Computed values

Formula & Symmetry & Case & Theory & Remark & Result \\
\hline
hexagonal Ru$_6$GeSi$_2$ & P-62m & constrained to the Pd$_6$GeSi$_2$ lattice & HISS & doubtful: the cell isn't fully relaxed & density of states within about 0.2 eV of the Fermi level 0.419 states/eV per atom; spin polarisation near the Fermi level -10.92 %; largest spin moment on one atom 1.534 μB \\
LaRhP & I41md & - & r2SCAN+SOC & - & density of states within about 0.2 eV of the Fermi level 0.526 states/eV per atom \\
rhombohedral ordered MoGe$_{0.5}$Sn$_{0.5}$ & R-3m & - & PBEsol+SOC & - & density of states within about 0.2 eV of the Fermi level 0.828 states/eV per atom \\
rhombohedral ordered CdSe$_{0.5}$Te$_{0.5}$ & R-3m & - & TASK & - & density of states within about 0.2 eV of the Fermi level 0.161 states/eV per atom; mean Fermi velocity 3.694 10⁵ m/s \\
tetragonal Mo$_2$Al$_3$ intermetallic & P4/m & - & AM05 & - & density of states within about 0.2 eV of the Fermi level 0.601 states/eV per atom \\
tetragonal HfMoCu intermetallic & P4/nmm & - & GGA-PBEsol & - & density of states within about 0.2 eV of the Fermi level 0.453 states/eV per atom \\
tetragonal calcium copper gallium germanide CaCuGa$_2$Ge & I4mm & - & r2SCAN+rVV10 & - & density of states within about 0.2 eV of the Fermi level 0.201 states/eV per atom \\
monoclinic zinc germanide ZnGe & C2/m & - & optB86b-vdW & - & density of states within about 0.2 eV of the Fermi level 0.209 states/eV per atom; mean Fermi velocity 9.608 10⁵ m/s \\